We ran r2SCAN on the (Al_Ga + Ga_Al) defect complex in gallium aluminum oxide (GaAlO3) in R32 (charge: 0) and found that its site-exchange energy for two neighboring atoms is 0.01 eV. We ran r2SCAN with HSE06 band edges on Eu on Sr's site in perovskite SrHfS3 in Pnma (in the growth that favours it most) and found that its defect formation energy at mid-gap is -0.02 eV. When thallium indium aluminum sulfide (Tl2InAlS4) in Pmn21 is calculated with r2SCAN+rVV10, the exfoliation energy per unit area is 14.8 meV/Å^2, the exfoliation energy is 44 meV per atom and the exfoliation energy relative to a lower-energy bulk stacking is 23.0 meV/Å^2. We ran HSE06 on Zn on Al's site next to a vacancy of Al in alpha-Al2O3 in R-3c (remark: Zn_Al–v_Al(-4) may not be converged; Zn_Al–v_Al can rearrange into a lower defect) and found that its μ_spin(q = -4) is 0 μ_B. We ran r2SCAN+rVV10 on a (010)-oriented AuSeO3 surface in P-1 (Se termination above O, from the bulk band edges) and found that its CBM depth below vacuum is 4.78 eV. When substitutional P on the Si site in Cu2ZnSiTe3S in Cm is calculated with r2SCAN with HSE06 band edges, the (+1/0) donor level above the valence band is 0.49 eV, the (+1/0) donor level below the conduction band is 0.61 eV, the (0/−1) acceptor level above the valence band is 0.75 eV and the (0/−1) acceptor level below the conduction band is 0.35 eV. When a vacancy of N next to interstitial H in BN in F-43m is calculated with r2SCAN (remark: v_N–H_i can rearrange into a lower defect; v_N can rearrange into a lower defect), the E_b for (V(N)–H(i))^{•} from V(N)^{•} + H(i)^{×} (energy cost of separating the pair) is 4.05 eV and the E_b for (V(N)–H(i))^{×} from V(N)^{•} + H(i)′ (energy cost of separating the pair) is 4.59 eV. We ran r2SCAN on the (013) surface of La3Y2Mg3 in Immm (ending in La over La and La) and found that its WF is 2.71 eV. We ran r2SCAN with HSE06 band edges on a Sn monovacancy in orthorhombic Ca2Sn (remark: further charges may be stable) and found that its number of unpaired electrons (q = +1) is 1 and its number of unpaired electrons (q = 0) is 2. When TiTaTe4 in P2/m is calculated with r2SCAN+rVV10, the monolayer strain on release from the crystal is -0.2 %, the center-to-center distance between adjacent layers in the bulk is 6.77 angstrom and the closest interlayer contact distance is 3.92 angstrom. When substitutional Al on the Si site in triclinic CaSi2O5 (under growth conditions most conducive to the defect, on the 1a site at (0, 0, 0)) is calculated with r2SCAN with HSE06 band edges (remark: further charges may be stable), the E_f(q = 0, E_F = E_VBM) is 0.89 eV and the E_f(q = -1, E_F = E_VBM) is 2.51 eV. When LiBiOS in Pca21 is calculated with r2SCAN+rVV10, the exfoliation energy per unit area is 26.9 meV/Å^2, the exfoliation energy is 53 meV per atom, the monolayer ionization energy is 5.18 eV and the electron affinity of the monolayer is 3.36 eV.